DFT results

With r²SCAN+U, we obtain for NiMoO(PO4)2 (Pnma) an O 2p orbital occupancy per atom of 4.9 and a centroid of the occupied O 2p PDOS (E_VBM = 0) of -3.69 eV.
With DFT (r2SCAN), we obtain for MoPd4Au (Pmmm, no. 47) a Mo 4d orbital occupancy per atom of 5.0, a Mo 4d-band center vs. E_F (occupied states) of -2.85 eV, a Pd 4d orbital occupancy per atom of 9.3, a Pd 4d-band center vs. E_F (occupied states) of -3.01 eV, an Au 5d orbital occupancy per atom of 9.7 and an Au 5d-band center vs. E_F (occupied states) of -4.24 eV.
Calculations on La2Pt3Zn2 (Cmcm, no. 63) with DFT (r2SCAN) yield a Zn 3d orbital occupancy per atom of 10 and a Zn 3d-band center vs. E_F (occupied states) of -7.39 eV.
With DFT (r2SCAN), we obtain for ScTiCo (P4/nmm) a Sc 3d orbital occupancy per atom of 1.8, a Sc 3d-band center vs. E_F (occupied states) of -1.38 eV, a Ti 3d orbital occupancy per atom of 3.0, a Ti 3d-band center vs. E_F (occupied states) of -1.70 eV, a Co 3d orbital occupancy per atom of 8.0 and a Co 3d-band center vs. E_F (occupied states) of -1.77 eV.